{"compound": "triclinic FeCaNa₃O₄", "space_group": "P1̄", "method": "r2SCAN+U", "net spin moment [Bohr magnetons per atom]": 0.0}
{"compound": "tetragonal SnBeAg₂Se₄", "space_group": "I4̄2m", "method": "DFT-HSE06", "net spin moment [Bohr magnetons per atom]": 0.0}
{"compound": "rhombohedral GaSb₂Te₄", "space_group": "R3̄m", "method": "r2SCAN+rVV10", "net spin moment [Bohr magnetons per atom]": 0.0}
{"compound": "Ca3Bi2Te6", "space_group": "R-3m", "method": "DFT-HSE06", "net spin moment [Bohr magnetons per atom]": 0.0}
{"compound": "NaNiCo3O8", "space_group": "C2/m", "method": "r2SCAN+U", "net spin moment [Bohr magnetons per atom]": 0.0}
{"compound": "monoclinic Fe₃Mn₂", "space_group": "C2/c", "method": "DFT-r2SCAN", "net spin moment [Bohr magnetons per atom]": 3.2}
{"compound": "alpha-sodium molybdate", "method": "DFT-HSE06", "net spin moment [Bohr magnetons per atom]": 0.0}
{"compound": "orthorhombic BaB₄S₇", "space_group": "Pmn2₁", "method": "r2SCAN+rVV10", "net spin moment [Bohr magnetons per atom]": 0.0}
{"compound": "orthorhombic LaAsTe", "space_group": "Pnma", "method": "rev-vdW-DF2", "net spin moment [Bohr magnetons per atom]": 0.0}
{"compound": "monoclinic PdCaBa", "space_group": "P2₁/c", "method": "DFT-r2SCAN", "net spin moment [Bohr magnetons per atom]": 0.0}
{"compound": "cubic InLiK₂F₆", "space_group": "Fm3̄m", "method": "DFT-r2SCAN", "net spin moment [Bohr magnetons per atom]": 0.0}
{"compound": "Zr2Sn3Si", "space_group": "Pmma", "method": "DFT-r2SCAN", "net spin moment [Bohr magnetons per atom]": 0.0}
{"compound": "triclinic Ti₃MgLa₂Ca₂O₁₂", "space_group": "P1", "method": "DFT-r2SCAN", "net spin moment [Bohr magnetons per atom]": 0.0}
{"compound": "orthorhombic GaSbS₃", "space_group": "Cmc2₁", "method": "HSE06+D3", "net spin moment [Bohr magnetons per atom]": 0.0}
{"compound": "tetragonal Al₂AgSc", "space_group": "P4/mmm", "method": "DFT-r2SCAN", "net spin moment [Bohr magnetons per atom]": 0.0}
{"compound": "orthorhombic AlNa₃P₂", "space_group": "Ibam", "method": "DFT-HSE06", "net spin moment [Bohr magnetons per atom]": 0.0}
{"compound": "monoclinic Sn₂Tl₂S₅", "space_group": "C2/c", "method": "r2SCAN+rVV10", "net spin moment [Bohr magnetons per atom]": 0.0}
{"compound": "orthorhombic nitrous oxide (N₂O)", "space_group": "Pnma", "method": "optB86b-vdW", "net spin moment [Bohr magnetons per atom]": 0.0}
{"compound": "cubic ammonium bromide (NH₄Br)", "space_group": "P4̄3m", "method": "optB86b-vdW", "net spin moment [Bohr magnetons per atom]": 0.0}
{"compound": "orthorhombic HfSeI", "space_group": "Pmmn", "method": "rev-vdW-DF2", "net spin moment [Bohr magnetons per atom]": 0.0}
{"compound": "orthorhombic V₂TiC", "space_group": "Cmcm", "method": "DFT-PBEsol", "net spin moment [Bohr magnetons per atom]": 0.0}
{"compound": "tetragonal Sn₂Ag₂Ba", "space_group": "I4/mmm", "method": "r2SCAN+rVV10", "net spin moment [Bohr magnetons per atom]": 0.0}
{"compound": "rhombohedral MoAl₆O₁₂", "space_group": "R3̄", "method": "DFT-r2SCAN", "net spin moment [Bohr magnetons per atom]": 0.0}
{"compound": "K2Nb5O9", "space_group": "P4/mmm", "method": "DFT-r2SCAN", "net spin moment [Bohr magnetons per atom]": 0.0}